DFT results

Formula & Space group & System & Method & Remark & Substitution energy E_sub [eV] \\
\hline
triclinic Zn3Hg5Te8 & P1 & Cd_Zn defect (site 2 of 3), substituted fraction x = 1/6 & PBEsol & - & -0.01 \\
Lu2Si2O7 & C2/m & Hf substituting for Lu, 1 in 6 & BLYP & doubtful: it includes the strain energy of another functional's geometry & 2.64 \\
monoclinic RhInNa2O4 & P2/m & Pb_Na defect (site 1 of 2), substituted fraction x = 1/8 & MACE-MPA-0+D3(BJ) (machine-learned potential) & - & 2.72 \\
chalcopyrite zinc germanium arsenide & - & Sn_Ge defect, substituted fraction x = 1/8 & N12 & - & 0.04 \\
rhombohedral GeBi2Te4 & R-3m & Rh_Ge defect, substituted fraction x = 1/4 & rVV10 & - & 0.57 \\
rhombohedral GaTi3C & R-3m & Pb_Ga defect, substituted fraction x = 1/7 & HSE06 & - & 1.00 \\
monoclinic HfSi2 (hafnium disilicide) & C2/c & Zn_Si defect (next to 6 Hf and 2 Si), substituted fraction x = 1/20 & OFR2 & doubtful: it includes the strain energy of another functional's geometry & 0.06 \\
trigonal AgIr2Mg6 & P-3m1 & Al_Mg defect (next to 4 Ir and 10 Mg), substituted fraction x = 1/24 & PBEsol & - & -0.30 \\
trigonal Ga6TeSe2S3 & P3m1 & Zn_Ga defect (site 3 of 6), substituted fraction x = 1/18 & MACE-MPA-0+D3(BJ) (machine-learned potential) & - & 0.17 \\
magnesium aluminate spinel & Fd-3m & Cu_Mg defect, substituted fraction x = 1/8 & SevenNet-l3i5 (machine-learned potential) & - & 4.95 \\
tetragonal Al3Ga2N5 & I-4m2 & Sn_Al defect (site 1 of 2), substituted fraction x = 1/15 & LDA & doubtful: it includes the strain energy of another functional's geometry & 5.42 \\
triclinic TiLi2Cs2O4 & P-1 & N_O defect (site 2 of 4), substituted fraction x = 1/16 & r²SCAN+rVV10 & doubtful: it includes the strain energy of another functional's geometry & 5.38 \\
monoclinic lithium barium phosphate & - & Si_P defect, substituted fraction x = 1/6 & optB88-vdW & doubtful: it includes the strain energy of another functional's geometry & 1.46 \\
monoclinic strontium orthosilicate & - & Nb_Si defect, substituted fraction x = 1/4 & PBEsol & - & 3.06 \\
tetragonal AuNiPdMn & I-4m2 & Li_Ni defect, substituted fraction x = 1/8 & r²SCAN+rVV10 & doubtful: it includes the strain energy of another functional's geometry & -1.10 \\
In3Ga4P3As4 & R3m & Ge substituting for In (next to 4 As), 1 in 9 & rMS-RPBEl & doubtful: it includes the strain energy of another functional's geometry & 0.65 \\
monoclinic Ga10AgLa2 & C2/m & Zn_Ga defect (site 1 of 4), substituted fraction x = 1/40 & SevenNet-l3i5 (machine-learned potential) & - & -0.13 \\
trigonal Ga5InS6 & P3m1 & Al_In defect, substituted fraction x = 1/4 & r²SCAN+D3(BJ)-ATM & - & -1.02 \\
TaNb6In & Pm-3 & Ag substituting for In, 1 in 4 & MACE-MPA-0 (machine-learned potential) & - & 0.78 \\
La2AlSi & Pmc21 & Pb substituting for Si, 1 in 8 & LDA & doubtful: it includes the strain energy of another functional's geometry & 0.30 \\
tetragonal In12ScSr3 & P4/mmm & Cd_In defect (site 3 of 5), substituted fraction x = 1/24 & r2SCAN & doubtful: it includes the strain energy of another functional's geometry & 0.15 \\
orthorhombic InAsO4 (indium arsenate) & Cmcm & Sn_In defect, substituted fraction x = 1/8 & vdW-DF-C09 & doubtful: it includes the strain energy of another functional's geometry & 0.79 \\
trigonal Al2GaP3 & P31m & Sn_Ga defect, substituted fraction x = 1/6 & r2SCAN & - & 1.99 \\
A15 tungsten & - & Fe_W defect (12-fold site), substituted fraction x = 1/32 & PET-OMat-S (machine-learned potential) & - & 0.31 \\
hexagonal MoN (molybdenum mononitride) & P63/mmc & Pb_Mo defect (site 2 of 2), substituted fraction x = 1/16 & LDA & doubtful: it includes the strain energy of another functional's geometry & 6.72 \\
rhombohedral NaMnCl3 (sodium manganese trichloride) & R-3 & Fe_Mn defect, substituted fraction x = 1/6 & PET-OMat-S (machine-learned potential) & - & 1.37 \\
monoclinic Ni4Ti4Ge3Si5 & Pm & Co_Ni defect (site 1 of 4), substituted fraction x = 1/8 & vdW-DF2 & doubtful: it includes the strain energy of another functional's geometry & 0.10 \\
LaPdGa & P-6m2 & Al substituting for Ga, 1 in 12 & SevenNet-0 (machine-learned potential) & doubtful: it relaxed to a cell whose proportions differ from the given one's by over 8% & 0.10 \\
A15 AuV3 & Pm-3n & As_Au defect, substituted fraction x = 1/8 & PBEsol & - & -1.82 \\
orthorhombic Zn8S5Se3 & Pmm2 & Ga_Zn defect (site 4 of 5), substituted fraction x = 1/16 & PET-OMat-S+D3(BJ) (machine-learned potential) & - & 1.05 \\
Sn3Ge13 & Cm & Si substituting for Sn (site 3 of 3), 1 in 6 & PBEsol & - & -0.03 \\
monoclinic BiLuO3 & Cc & Sb_Bi defect (3-fold site), substituted fraction x = 1/8 & HSE06 & doubtful: it includes the strain energy of another functional's geometry & -0.36 \\